Calculated properties

LDA run on ordered PbS0.5Te0.5 in Pmn21, No. 31 finished: minimum optical phonon frequency ω_min at the Γ point (imaginary modes negative) = 25.22 1/cm